La3Ge3Si (Imm2) | DFT (r2SCAN) | average interband dielectric loss factor ε″ over the 800–2500 nm band: 29
rhombohedral Rb₂AgSn₃S₈ (R3m) | r2SCAN+rVV10 | formation energy per atom: -0.68 eV per atom
CsTl2CdCl5 (I4/mcm) | r2SCAN+rVV10 | normalized first moment of the occupied Cd 4d projected density of states about the VBM: -7.65 eV | chlorine 3p occupation number per atom: 5.6 | normalized first moment of the occupied Cl 3p projected density of states about the VBM: -1.93 eV
tetragonal Ba₂PdRuO₆ (I4/m) | DFT (r2SCAN) | shortest Ru–O distance: 1.92 Å | shortest Pd–O distance: 2.00 Å | shortest Ba–O distance: 2.76 Å